| Formula | System | Theory | Remark | Quadrupole coupling C_Q of ¹⁷O [MHz] |
|---|---|---|---|---|
| amorphous InGaZnO4 cooled from the melt at 3 K/ps | O atom (bonded to 2 In and 1 Zn; 2.70 Å from the defect) at an O vacancy holding one H (charge -1; as H on metal; the missing O was bonded to 2 In and 1 Ga; nearest metals Ga at 1.7 Å, In at 1.8 Å, In at 2.2 Å, Ga at 3.3 Å and Zn at 3.5 Å) | LAK on r2SCAN geometries | such values missed their lab check; a learned potential made the glass; it may ionize in a larger cell; metals trap two of the electrons, and in HSE06 such forms are almost never as stable as charge +1; the sign means little, as η is near 1 | -3.21 |